- CaTaN2 (R-3m, no. 166), (11-20) face, 9.4 Å thick film: PBEsol DOS within ~0.2 eV of E_F 0.342 states/eV per atom